DFT (r2SCAN) predicts that a nearest-neighbor Pt_Si–N_Si pair in Si (silicon) (charge state +1) (remark: such values missed their lab check; one k-point can split like atoms by about 0.3 eV; the frozen core may make Si's shifts 10 to 20% too large) has an initial-state Si 2p core-level binding-energy shift relative to the perfect crystal, averaged over 3 atoms 2.5 Å from the defect center of 1.22 eV, an initial-state Si 2p core-level binding-energy shift relative to the perfect crystal, averaged over 3 atoms 3.1 Å from the defect center of 0.71 eV, an initial-state Si 2p core-level binding-energy shift relative to the perfect crystal, averaged over 6 atoms 3.8 Å from the defect center of 0.36 eV and an initial-state Si 2p core-level binding-energy shift relative to the perfect crystal, averaged over 3 atoms 4.5 Å from the defect center of 0.16 eV.